First-principles data

Task: estimate the r²SCAN+rVV10 result for a 6-atom Co cluster on β-Si3N4(10-10) with 4.5 NH2 and 4.5 NH per nm² (lowest form found, unreacted with the surface) (remark: this method missed its lab check; may include a change of the surface itself; an atom lies within the surface; rests on an intact structure that is metastable against reacting with the surface; the program warned about an electronic state).
Answer: detachment energy of one atom to an isolated adatom 1.99 eV